1. Au2LaSn2 (space group P21/m, No. 11): DFT-r2SCAN mean La-site bond distance (CN = 18) 3.682 Å